Ag substituting for Al at the Σ5 (310)[001] symmetric tilt grain boundary in CsCl-type RuAl, 1.18 solute atoms per nm²
functional: r2SCAN
remark: not checked against measurements
segregation energy from the same sort of site in bulk RuAl (negative if bound) at the most stable site: -1.67 eV